Simulation summary

C (#227), chromium on a lattice site, 1 × 10²⁰ cm⁻³ defects in the -1 charge state, 1 unpaired electron each, excluding scattering by free carriers by HSE06 (partly with r2SCAN force constants) + T-matrix and Boltzmann transport (remark: the same calculation in r2SCAN missed its lab check on dopants that give free carriers; leaves out scattering by the defect's spin or reorientation; rough, as its electronic state depends on the k-points) -> lattice thermal conductivity at 300 K with defect scattering from the mass difference only 778 W/(m K), κ_L (300 K, defect IFC perturbation only) 915 W/(m K)
sphalerite ZnSe, selenium monovacancy (V_Se), q = +2, no scattering by free electrons or holes by HSE06 (partly with r2SCAN force constants) + T-matrix and Boltzmann transport (remark: the same calculation in r2SCAN missed its lab check on dopants that give free carriers; the defect's scattering is probably a little low; a lower structure may have been missed; this charge state may not be the stable one) -> phononic thermal conductivity at 300 K with 1 × 10¹⁷ defects per cubic centimeter 17.5 W/(m K), 300 K lattice thermal conductivity at a defect density of 1E18 cm-3 17.3 W/(m K), phonon thermal conductivity at 300 K and a defect density of 1 × 10¹⁹ cm⁻³ 15.4 W/(m K), phonon thermal conductivity at 300 K and a defect density of 1 × 10²⁰ cm⁻³ 9.01 W/(m K), phononic thermal conductivity at 300 K with 1 × 10²¹ defects per cubic centimetre 3.47 W/(m K)